DFT results

Sn3AgHf5 [No. 193]
functional: r²SCAN-L
N(E) within ~0.4 eV of E_F: 0.683 states/eV per atom

ordered In0.25Ga0.75Se0.75S0.25 [No. 6], 2D sheet, layer number N = 1
functional: r²SCAN+D3(BJ)
ΔH_f: -0.64 eV/atom

Mo6Nb [No. 148], Mo_Nb[0] center, 35-atom supercell, Nb-rich conditions
functional: HSE06 hybrid DFT
remark: doubtful: it includes the strain energy of another functional's geometry
ΔE_f: 0.38 eV

CrCsTe2 [No. 160]
functional: GGA-PBEsol
maximum local spin moment: 3.158 Bohr magnetons